DFT results

crystal	system	theory	remark	initial-state zinc 1s core-electron binding energy minus its mean value in the film without defects [eV]	Zn 1s BE shift (initial state only, same atom, defective minus pristine) [eV]
InGaZnO4 in the amorphous phase	Zn atom (bonded to 4 O; 3.80 Å from the defect) at an O vacancy holding one H (charge -1; as H on metal; the missing O was bonded to 1 Ga and 2 Zn; nearest metals Ga at 1.7 Å, Zn at 1.9 Å, Zn at 2.1 Å, Ga at 3.2 Å and Ga at 3.6 Å)	r2SCAN	not checked against measurements; a learned potential made the glass; it may ionize in a larger cell; metals trap two of the electrons, and in HSE06 such forms are almost never as stable as charge +1; without the cell's charged background, about 0.2 eV higher per unit of positive charge; with the core hole its sign may differ	-0.46	-0.04